Simulation summary

Crystal, Space group, Functional, ΔEf [eV/atom]
PdAl2, I4/mmm, r2SCAN meta-GGA, -0.59
BaSr2LaIn4 intermetallic, "R-3m, No. 166", r2SCAN meta-GGA, -0.55
BaAu2SnSe4 (barium gold tin selenide), "C2221, No. 20", r2SCAN+rVV10, -0.83
PdAgAu6 intermetallic, "Amm2, No. 38", r2SCAN meta-GGA, -0.07
C11H12N2O2, "P-1, No. 2", r2SCAN+rVV10, -0.23
Mg3Ag intermetallic, "Pmmn, No. 59", r2SCAN meta-GGA, -0.11
Tl2GeO3, Cmc21, r2SCAN+rVV10, -1.35
CaBi4 intermetallic, "C2/c, No. 15", r2SCAN+rVV10, -0.31
InNp2Cl8 (indium neptunium chloride), "C2/m, No. 12", r2SCAN+rVV10, -2.11
Ba2TeSe, P4/mmm, r2SCAN+rVV10, -2.22
BaMgIrO6 (barium magnesium iridium oxide), "P312, No. 149", r2SCAN meta-GGA, -1.63
PbPuH2F8, "C2/m, No. 12", r2SCAN meta-GGA, -2.77
Na2Cd(PO4)F, Pnma, r2SCAN meta-GGA, -2.39
ZrPd6Sn, P4/mmm, r2SCAN meta-GGA, -0.68
Cs3TlIn2Br6, C2/m, r2SCAN+rVV10, -1.37
AlLiTeSe, "Cc, No. 9", r2SCAN+rVV10, -1.03
Nb12MoSn3 intermetallic, "Pmmm, No. 47", r2SCAN meta-GGA, -0.19
Rh12GaB6, Im-3, r2SCAN meta-GGA, -0.34
Ni4RhPt5 intermetallic, "P4/mmm, No. 123", r2SCAN meta-GGA, -0.11
Ti7Cr6 intermetallic, "C2/m, No. 12", r2SCAN meta-GGA, 0.15
La4Ag2InAl intermetallic, "R-3m, No. 166", r2SCAN meta-GGA, -0.38
YMgPdIn intermetallic, "F-43m, No. 216", r2SCAN meta-GGA, -0.60
Sc2TeS2, Immm, r2SCAN+rVV10, -1.93
Rb2GeOTeSe, C2/m, r2SCAN+rVV10, -1.23